RPBE run on Hf in the symmetric tilt Σ3(112)/[1-10] GB of fcc Cu, Γ = 1/0.63 atoms/nm² (remark: the same calculation in r2SCAN missed its lab check) finished: segregation energy at the most stable site, relative to a substitutional site in bulk Cu (negative = favorable segregation) = -0.46 eV